Simulation summary

Compound; Space group; Functional; Mean Zr-site bond distance (CN = 11) [Å]
TaZrSi₄; Cm, No. 8; r²SCAN; 2.877